| crystal | space group | theory | result |
|---|---|---|---|
| Al1 Li1 Na4 Se4 | I-4 | DFT (r2SCAN) | volume per atom 25.0 Å^3/atom |
| sodium iodate | Pc | r2SCAN+rVV10 | total magnetic moment per atom 0.00 Bohr magnetons per atom |